Simulation summary

Ti4Co3IrAs4 in P-43m; PBEsol (remark: doubtful); hole mass (harmonic mean over directions): 0.651 m_e
Ag$_{3}$Ca$_{4}$Mg in P4/mmm; r2SCAN+D3(BJ)-ATM; density of states within about 0.4 eV of the Fermi level: 0.698 states/eV per atom
Ge$_{2}$LaPd in Cmcm; PBEsol (remark: without LO-TO splitting); highest zone-center phonon: 243 cm⁻¹
Mo$_{3}$Nb in Fm$\bar{3}$m, (1 1 0) surface, film 6.7 angstroms in thickness; r2SCAN; mean distance to the nearest neighbour: 2.689 Å; distance between the film's outermost nuclei: 4.513 Å; shortest distance between two atoms: 2.664 Å
Ni$_{3}$Pt in R$\bar{3}$m, (11$\bar{2}$0) surface, film 3.9 angstroms in thickness; HSE06; density of states within about 0.2 eV of the Fermi level: 0.281 states/eV per atom; spin polarisation near the Fermi level: -5.99 %; largest spin moment on one atom: 1.264 μB
S$_{8}$TaZr$_{3}$ in R$\bar{3}$m, 2D slab, 2-layer slab; r2SCAN+D3(BJ); mean distance to the nearest neighbour: 2.505 Å; height between the outermost atoms: 8.935 Å; mean spacing of the layers: 5.960 Å
ordered MgSe$_{0.5}$S$_{0.5}$ in Fmm2; r2SCAN; shear modulus (Hill average): 9.03 GPa; Young's modulus (Hill average): 25.20 GPa; energy of mixing from MgSe and MgS in the I-43m structure: 2.132 meV/atom; Poisson's ratio (Hill average): 0.396; longitudinal speed of sound in a polycrystal: 4.907 km/s; transverse speed of sound in a polycrystal: 2.037 km/s
Ta3Al2 in P4/mbm, (100) surface, 17.3 Å film; r2SCAN; density of states within about 0.2 eV of the Fermi level: 0.483 states/eV per atom
Ag$_{2}$Ba in P6/mmm, (11$\bar{2}$0) surface, film 14.4 angstroms in thickness; HSE06 (remark: doubtful: it includes the strain energy of another functional's geometry); surface energy: 0.57 J/m²
O$_{4}$RuTa in I4$_{1}$md, (1 1 0) surface, film 7.2 angstroms in thickness; r2SCAN; magnetic moment: 0.17 μB per atom
Bi$_{3}$STe$_{2}$ in P$\bar{3}$m1, Ta-for-Bi substitution (TaBi) (next to 3 Bi), 1 of 18 replaced; rVV10 (remark: doubtful); net spin moment of the cell: 0.410 μB; largest spin moment on one atom: 0.144 μB
AuPd$_{3}$Sb$_{6}$Sn$_{2}$ in R$\bar{3}$; PBEsol; formation energy: -0.29 eV per atom
ordered PtSe$_{1.6}$Te$_{0.4}$ in P$\bar{3}$m1, neutral Pt self-interstitial ($\mathrm{Pt_{i}}$), calculated in a cell of 45 atoms; r2SCAN+D3(BJ); largest shift of a host atom: 0.346 Å
In$_{4}$PdPt$_{2}$, (10$\bar{1}$1)-oriented film, ca. 7 Å thick, in the ordered crystal's own setting, outermost In sites occupied by Al; TM; work function: 4.46 eV
H$_{6}$HfK$_{2}$ in P$\bar{6}$2m, (10$\bar{1}$0) surface, film 5.4 angstroms in thickness; HSE06; surface energy: 0.42 J/m²
PdYbZn in Pnma, (0 0 1) surface, film 7.8 angstroms in thickness; N12; density of states within about 0.2 eV of the Fermi level: 0.459 states/eV per atom